DFT results

compound; space group; system; functional; remark; result
Ca6S5Se; C2/m; at 6 GPa; DFT (r2SCAN); -; "min. optical phonon freq. at Γ (imag. as negative) 138.3 cm-1; ε_∞ (isotropic average) 4.874; n_∞ (orientational average) 2.208"
CaNiPN; P4/nmm; -; MACE-MPA-0 (machine-learned potential); -; min. optical phonon freq. at Γ (imag. as negative) 136.6 cm-1
InGa4BP6; P3m1; -; DFT (PBEsol); -; "min. optical phonon freq. at Γ (imag. as negative) 43.72 cm-1; isotropic average of the lattice thermal conductivity tensor at 300 K 9.840 W/mK; lattice thermal conductivity perpendicular to the c axis at 300 K 10.86 W/mK; directionally averaged lattice thermal conductivity at 300 K without isotope scattering 10.06 W/mK"
KCd2InSe4; I-42m; +1% biaxial strain in the (001) plane; hybrid DFT (HSE06); doubtful: it relaxed to a cell whose proportions differ from the given one's by over 8%; min. optical phonon freq. at Γ (imag. as negative) 42.57 cm-1
rhombohedral TaTi5C3 (tantalum titanium carbide); R3, no. 146; -; PET-MAD-S 1.6 (machine-learned potential); -; min. optical phonon freq. at Γ (imag. as negative) 173.3 cm-1
monoclinic C3 I1 N1; P2_1/m, no. 11; -; LDA+SOC; -; min. optical phonon freq. at Γ (imag. as negative) 32.99 cm-1
cubic Li2IrSb (lithium iridium antimonide); F-43m, no. 216; -; WC; -; min. optical phonon freq. at Γ (imag. as negative) 145.8 cm-1
tetragonal MgScGe2 (magnesium scandium germanide); P4/mmm, no. 123; -; AM05; -; min. optical phonon freq. at Γ (imag. as negative) 127.1 cm-1